TaW$_{2}$Mo$_{2}$C$_{5}$ [P3m1], at p = 4.5 GPa by DFT (PBE) => lattice constant a 2.928 Å, lattice constant c 14.20 Å, density 12.61 g/cm³, mean distance to the nearest neighbour 2.192 Å, shortest distance from C to its first shell of neighbours 2.169 Å, longest distance from C to its first shell of neighbours 2.261 Å
Ba$_{2}$PbP$_{2}$ [Cmc2$_{1}$] by PET-OMat-S (machine-learned potential) => lowest optical phonon at the zone centre (negative if imaginary) 37.54 cm⁻¹
CuPt-ordered In2PAs [R3m] by GFN1-xTB (tight binding) => energy relative to the P3m1 structure -4.67 meV/atom
IrCo$_{2}$ [P3m1], at p = 1.5 GPa by DFT (PBE) => magnetic moment 0.00 μB/atom
AgCu5I6 [Pm] by PBE+D3+SOC => hole mass (harmonic mean over directions) 0.393 m_e
CaBe$_{2}$As$_{2}$ [P$\bar{3}$m1], ε_[0001] = +1%, uniaxial by PET-OMAD-S+D3(BJ) (machine-learned potential) => lowest optical phonon at the zone centre (negative if imaginary) 96.24 cm⁻¹
AgBi$_{2}$Au [Cmmm], in the AgIn$_{2}$Au lattice by DFT (LDA) => density of states within about 0.2 eV of the Fermi level 0.345 states/eV per atom, mean Fermi velocity 12.61 10⁵ m/s
Pt$_{2}$PdCoSi$_{4}$ [Pm] by PET-OMat-S (machine-learned potential) => lowest optical phonon at the zone centre (negative if imaginary) 68.27 cm⁻¹
CsPbBr$_{2}$I [P4/mmm], +1.6% equibiaxial strain in (100), other strain components zero by PBE+D3 => mean in-plane stress, positive in tension 0.776 GPa
NaGaI$_{4}$, ultrathin sheet by DFT (r2SCAN) => ionization potential 6.26 eV
CsLuC$_{2}$O$_{6}$ [C2/c], ε_[100] = +1%, uniaxial by DFT (PBEsol) => electron effective mass 1.04 m_e
CSi$_{5}$ [Amm2] by PET-MAD-S 1.6 (machine-learned potential) => formation energy 0.30 eV/atom